r2SCAN+rVV10 gives BaSrPb4As4 (#10) an avg. NN distance at the Pb site (3 neighbors) of 2.873 Å.